Simulation summary

formula  symmetry  system  theory  remark  result
CoPt5Ni6  Immm  (001) surface, 16.8 Å film  EAM (force field)  -  E_surf 2.5 J/m2
WIr₂Al  P4/mmm  -  HSE12s+SOC  -  density of states N(E) averaged over approximately E_F ± 0.2 eV 0.181 states/eV per atom; mean Fermi velocity ⟨v_F⟩ 9.972 10⁵ m/s
MoCr4Pt  F-43m  Mn substituting for Cr, 1 in 16  r2SCAN meta-GGA  -  a-axis lattice constant 6.709 Å; average of the 6 shortest interatomic distances from the doping site 2.366 Å; atomic volume change ΔΩ/Ω_0 -0.339 %
L12 TaRh₃  -  aluminum on the rhodium site, doped with 16.7% aluminum  WC  -  density of states N(E) averaged over approximately E_F ± 0.4 eV 0.541 states/eV per atom
MgCd₂ZnTe₄  R3m  antimony on the tellurium site (next to 1 Cd and 3 Zn), on 1 of 16 sublattice sites  vdW-DF2  doubtful: the moment doesn't fit the electron count, so bands are partly filled on this k-mesh  net magnetic moment of the simulation cell (spin only) 0.504 Bohr magnetons; largest local magnetic moment (spin contribution) 0.062 Bohr magnetons
ThZrTiO6  Cm  (010) surface, 3.9 Å film  r2SCAN+rVV10  -  EA 2.7 eV
CsNaGeF6  C2  -  r2SCAN meta-GGA  -  a-axis lattice constant 5.610 Å; length of lattice vector b 9.710 Å; c lattice constant 6.211 Å; ρ 3.362 g/cm³; average nearest-neighbor distance 1.995 Å; mean interatomic distance between sodium and its 6 nearest neighbouring atoms 2.285 Å
LaYPd₄Al₂  P-6m2  cadmium on the aluminum site, on 1 of 8 sublattice sites  r2SCAN meta-GGA  -  a-axis lattice constant 4.420 Å; c lattice constant 9.403 Å; average of the 6 shortest interatomic distances from the doping site 2.743 Å; atomic volume change ΔΩ/Ω_0 0.773 %
Zr₃Pd₄P₂As₂  I-42m  -  HSE06 hybrid DFT  -  formation energy -0.9 eV atom⁻¹
Li2CuAs  Cmcm  -  DFT (PBEsol)  -  elastic Debye temperature θ_D 361.1 K; maximum zone-centre vibrational frequency of the computational cell 404.3 cm^-1
La₂Ni₃Pd₄  Fmmm  -  HSE12s  -  computed band gap 0.0 eV
Y₄N₂Te₃  C2/m  (010) slab, slab thickness = 6.1 Å  r2SCAN meta-GGA  -  IP 4.1 eV
In₂Al₃N₅  C2  (100) slab, slab thickness = 10.9 Å  HSE06 hybrid DFT  -  computed band gap 1.5 eV
Hf2FeCu  P4/mmm  -  DFT-LDA  -  magnetic moment 0.0 μB/atom
ZrW2MoSe8  Pmm2  -  HSE06+D3(BJ)  doubtful: it includes the strain energy of another functional's geometry  formation energy -0.8 eV atom⁻¹
K₂Pb₂AsSb  P3m1  (11-20) slab, slab thickness = 6.6 Å  DFT (PBEsol)  -  E_surf 0.3 J/m2